With BLYP, we obtain for CoNi3Se4 (P-43m) (-1.5% biaxial strain in the (110) plane) an electronic density of states near the Fermi level (within about 0.2 eV) of 0.766 states/eV per atom, a spin polarization near the Fermi level of 32.59 % and a max. atomic spin moment ms of 1.001 Bohr magnetons.

With r2SCAN, we obtain for dinickel germanide (P4/nmm, #129) ((001)-plane biaxial strain: +2%, cell clamped out of plane) an electronic density of states near the Fermi level (within about 0.2 eV) of 0.274 states/eV per atom, a total energy per atom referenced to zero strain of 10.51 meV/atom and an avg. in-plane stress (+ = tension) of 6.834 GPa.